DFT results

Formula	Symmetry	System	Method	Remark	Result	observed
hexagonal V$_3$Sn	P6$_3$/mmc	in the Mn$_3$Sn lattice	DFT (PBEsol)	-	density of states within about 0.2 eV of the Fermi level 1.283 states/eV per atom	-
orthorhombic LaNbCoAu	Amm2	-	PET-OMat-S (machine-learned potential)	-	lowest optical phonon at the zone centre (negative if imaginary) 69.36 cm⁻¹	-
Cs2ScInF6	Fm-3m	-	DFT-LDA	doubtful: it includes the strain energy of another functional's geometry	energy of formation -3.35 eV/atom	-
cubic Fe$_3$O$_4$	F$\bar{4}$3m	-	revPBE	-	density of states within about 0.4 eV of the Fermi level 0.603 states/eV per atom; spin polarisation near the Fermi level -54.58 %; largest spin moment on one atom 3.985 μB	Fe3O4 (Fd-3m): ordered moment 3.82 μB (for Fe, A site, polarized neutron diffraction)
Cr2Fe2C	P4/mmm	-	DFT (PBE)	doubtful: the average over energy may be far from the value at the Fermi level itself, and can even change the other way	density of states within about 0.2 eV of the Fermi level 0.902 states/eV per atom	-
rhombohedral Li$_2$TaNbO$_6$	R$\bar{3}$	under uniaxial strain of +2% in the [11$\bar{2}$0] direction	DFT (PBEsol)	-	mean transverse strain -0.420 %	-
orthorhombic Sn$_2$SSe	Pmn2$_1$	under an applied pressure of 6 GPa	rVV10	-	volume 24.0 Å³/atom	-
trigonal MgZn$_7$S$_6$Se$_2$	P3m1	-	PBEsol+D3(BJ)	-	mean electron mass 0.15 m_e	-